Calculated properties

Crystal; Space group; Theory; Result
NaKRbAs; P-3m1, #164; r²SCAN+rVV10; "electron effective mass mn* (density of states) 0.15 m₀; electron effective density of states (Nc) at room temperature 1.5e+18 per cm³; energy offset of the second conduction band from the first 2.05 eV; hole eff. mass 2.8 m₀; DOS effective mass m*_DOS (holes) 4.4 m₀; Nv at room temperature 2.4e+20 per cm³"
SnZn2Ag4; I4/mmm, #139; DFT (r2SCAN); "unscreened intraband plasma energy 6.77 eV; lowest plasmon energy ħω_pl 10.26 eV; Q_LSP (−ε′/ε″) at 633 nm 1.1; opaque-surface solar absorptance α_sol 20 %; visible light transmittance of a 10 nm film 19 %; bandwidth of hyperbolic dispersion 0.00 eV"
FeCu4ZnAl2; P4/mmm; DFT (r2SCAN); "product of resistivity and electron mean free path along the least favourable axis 15.5 ×10⁻¹⁶ Ω m²; current spin polarisation P 61 %"
Co7(HPO4)4(PO4)2; P-1; hybrid DFT (HSE06); computed band gap 4.51 eV
V5WP6O24; P1, #1; hybrid DFT (HSE06); computed band gap 1.62 eV
SnZrAg2; P4/mmm, #123; DFT (r2SCAN); "reflection dip wavelength λ_dip 560 nm; reflectivity at the dip wavelength 44 %"
HfMn2Co9; R-3m; r²SCAN+SOC; "magnetocrystalline anisotropy coefficient 2.27 MJ/m³; MAE 0.19 meV per magnetic atom; anisotropy field Ba 3.3 T; magnetic hardness parameter 0.97; upper limit of the energy product 609 kJ/m³; total spin magnetisation (μ₀M_spin) 1.75 T"
V2Li5N5; C2/m, #12; hybrid DFT (HSE06); computed band gap 2.34 eV